1. TiSi₂ (titanium disilicide) in Cmcm, B bound to the Ti vacancy, B coordinated by 3 Si and 3 Ti, host Si displaced from the lattice sites: r2SCAN lowest of the three local vibrational mode energies of B (host atoms fixed) 46 meV, B vibrational energy ħω (middle of three modes, frozen host lattice) 54 meV, energy of the highest of the three local vibrational modes of B in a frozen host lattice 86 meV